DFT results

Within HSE06 at r2SCAN's lattice, S at the O position (S_O) in α-quartz silica (P3_221, no. 154) (C1-symmetric defect with net charge +1) is found to have an average S–Si bond length over 2 bonds to the defect S of 2.176 Å.